Computed values

Formula & Symmetry & Case & Theory & Remark & Energy difference ΔE with respect to the P3m1 arrangement having 40% dissimilar-atom pairs [meV per atom] \\
\hline
MgCdZn2O4 & P3m1 & P3m1 order with 30% unlike pairs & TPSS & doubtful: it includes the strain energy of another functional's geometry & 1.531 \\
trigonal ordered Ta0.5Nb0.5MoC & P3m1, No. 156 & ordered, space group P3m1, 20% unlike pairs & AM05 & doubtful: it includes the strain energy of another functional's geometry & 18.64 \\
trigonal ordered In0.5Ga0.25Al0.25N & P3m1, No. 156 & ordered, space group P3m1, 30% unlike pairs & MACE-MPA-0+D3(BJ) (machine-learned potential) & - & 7.047 \\
trigonal ordered CdS0.25Se0.5Te0.25 & P3m1, No. 156 & ordered, space group P3m1, 30% unlike pairs & PET-MAD-S 1.6 (machine-learned potential) & - & 0.122 \\
TaNbSi2C4 & P3m1 & P3m1 order with 10% unlike pairs & PET-OMat-S (machine-learned potential) & - & -84.47 \\
Sc2InGaN4 & P3m1 & P3m1 order with 30% unlike pairs & PBE & - & -2.572 \\
Mg2CdZnO4 & P3m1 & P3m1 order with 10% unlike pairs & PBE & - & 2.316 \\
trigonal ordered Mg0.25Cd0.5Zn0.25S & P3m1, No. 156 & ordered, space group P3m1, 10% unlike pairs & WC & doubtful: it includes the strain energy of another functional's geometry & 0.240 \\
trigonal ordered Ga0.5In0.25Al0.25P & P3m1, No. 156 & ordered, space group P3m1, 10% unlike pairs & LDA & doubtful: it includes the strain energy of another functional's geometry & -1.288 \\
Sn2S2SeTe & P3m1 & P3m1 order with 20% unlike pairs & LDA & doubtful: it includes the strain energy of another functional's geometry & -1.706 \\
hexagonal ordered GaTe0.5Se0.5 & P-6m2, No. 187 & ordered, space group P-6m2, 35% unlike pairs & PBE+D3(BJ) & - & 0.541 \\
Hg2MgZnS4 & P3m1 & P3m1 order with 20% unlike pairs & PBEsol & - & -1.448 \\
trigonal ordered CdS0.5Se0.25Te0.25 & P3m1, No. 156 & ordered, space group P3m1, 10% unlike pairs & HSE06 & doubtful: it includes the strain energy of another functional's geometry & -2.648 \\